Simulation summary

When Ge on Al's site in a stack of amorphous Al2O3 between Mo(110) electrodes with 6.2 more O per nm² (2.4 Å from the electrode's outer plane at interface 1, at a site bonded to 5 O, 8.9×10¹³ per cm²) is calculated with LAK (remark: one site in one model; includes a wider rearrangement of the stack; only its sign was checked against measurements), the electron barrier shift (positive for an increase in effective work function) is -0.13 eV.
We ran HSE06 on interstitial chlorine in an amorphous HfO2–amorphous SiO2 dielectric stack between TiN(001) electrodes, O-rich by 1.7 atoms per nm² (2.3 Å from the electrode's outer plane at interface 1 (with the amorphous HfO2), 8.6×10¹³ per cm²) (remark: one site in one model; the defect moves or rebonds away from this site; includes a wider rearrangement of the stack; only its sign was checked against measurements) and found that its electron barrier shift (positive for an increase in effective work function) is 0.50 eV.
When H on O's site in a stack of amorphous HfO2 between TiN(001) electrodes (1.8 Å from the electrode's outer plane at interface 1, at a site bonded to 2 Hf + 1 Ti, 8.6×10¹³ per cm²) is calculated with LAK (remark: one site in one model; only its sign was checked against measurements), the electron barrier shift (positive for an increase in effective work function) is -0.09 eV.